r²SCAN+U gives CdMnV2O6 (C2/m, No. 12) a density of 3.93 g/cm³ and an energy above competing phases of 14 meV/atom. r²SCAN gives ScIn5 (Fmmm, No. 69) a density of 7.11 g/cm³, a cohesive energy of 2.93 eV/atom and a states at Fermi level of 0.44 per eV per atom. r²SCAN+U gives KCr2F6 (C2/c, No. 15) a density of 3.07 g/cm³ and an energy above competing phases of 24 meV/atom. GGA-PBE gives D024 ZrPt3 (P63/mmc, No. 194) a density of 16.94 g/cm³, a cohesive energy of 6.75 eV/atom and a states at Fermi level of 0.12 per eV per atom. GGA-PBE predicts that NiCl2 (nickel dichloride) (Fd-3m, No. 227) has a density of 3.47 g/cm³, an energy above competing phases of 11 meV/atom and a cohesive energy of 3.20 eV/atom. As measured, NiCl2 (R-3m) has a cohesive energy of 3.37 eV per atom (heats of formation). As measured, NiCl2 (hexagonal, R-3m) has a density of 3.55 g/cm³ (298 K). r²SCAN gives BaPa2O6 (P63/mmc) a density of 8.63 g/cm³, an energy above competing phases of 19 meV/atom and a cohesive energy of 7.31 eV/atom. r²SCAN gives HgCd(SCN)4 (cadmium mercury tetrathiocyanate) (I-4, No. 82) a density of 3.16 g/cm³, an energy above competing phases of 306 meV/atom and a cohesive energy of 4.35 eV/atom. When HgCd(SCN)4 (I-4) is measured, the density is 3.254 g/cm³ (tetragonal, X-ray density). r²SCAN gives NaBaP (P-62m, No. 189) a density of 3.72 g/cm³, an energy above competing phases of -72 meV/atom and a cohesive energy of 3.15 eV/atom. r²SCAN gives PbBiO2F (P-1, No. 2) a density of 8.73 g/cm³. r²SCAN predicts that Rb2AgC3 (R3m) has a density of 2.94 g/cm³, an energy above competing phases of 335 meV/atom and a cohesive energy of 4.23 eV/atom. r²SCAN+U+rVV10 gives Tl3MnBr5 (P63/mcm, No. 193) a density of 6.56 g/cm³ and an energy above competing phases of 41 meV/atom. r²SCAN gives MnPdGa (P63/mmc, No. 194) a density of 8.56 g/cm³, an energy above competing phases of -31 meV/atom, a cohesive energy of 3.90 eV/atom and a states at Fermi level of 0.31 per eV per atom.